First-principles data

formula, case, functional, remark, stable charge state at the VBM of 4H-SiC [e], defect charge state with the Fermi level at the conduction band edge of 4H-SiC [e]
interstitial hydrogen near the interface of nitridated SiO₂ on 4H-polytype SiC(112̄0), "d = 4.9 Å from interface 2 into a-SiO₂, bonding: 1 O (q = +1), 1 Si (q = -1)", TASK, one site in one model; shallow levels aren't counted; its depth differs with its charge, 1, -1